Computed values

According to PBE, In3AlP2N2 [No. 8] has an electronic density of states near the Fermi level (within about 0.4 eV) of 0.114 states/eV per atom and a configurational energy (Amm2 ordering taken as zero) of 21.28 meV per atom.

According to r2SCAN, Pb2AlBiO6 [No. 225] has an electron effective mass of 0.24 m_e.

According to LDA, Sn2AlTaO6 [No. 123] has a mass density of 7.673 g/cm3, a mean nearest-neighbour distance of 2.046 Å, an a of 3.898 Å, a c-axis length of 7.712 Å and a ⟨d⟩ from the Sn site to its 12 NNs of 2.755 Å.

At the PET-OMat-S (machine-learned potential) level, PbCd2Te3 [No. 156] (in the unit cell of HgCd2Te3) (remark: without LO-TO splitting) shows a highest optical phonon frequency at Γ of 160 cm⁻¹.

According to PBE+D3(BJ), Cs2HgTe2 [No. 55] has a computed band gap of 1.82 eV.

At the PBE level, In2GaAlO6 [No. 187] (+1% (0001) biaxial strain, out-of-plane dimension fixed) shows a mean nearest-neighbour distance of 1.996 Å, a d_min(Al–first shell) of 1.892 Å and a largest Al–ligand distance in the first coordination shell of 1.941 Å.

At the PBEsol level, YSc4AlN6 [No. 6] (+2.4% shear, axes [001] and [010]) shows a mean nearest-neighbour distance of 2.172 Å, a d_min(Al–first shell) of 2.098 Å and a largest Al–ligand distance in the first coordination shell of 2.198 Å.

At the PBE level, wurtzite AlSb [No. 186] (-1.2% (11-20) biaxial strain) shows a computed band gap of 0.83 eV. Measurements on unstrained AlSb (F-43m) find a band gap of 1.63 eV (300 K).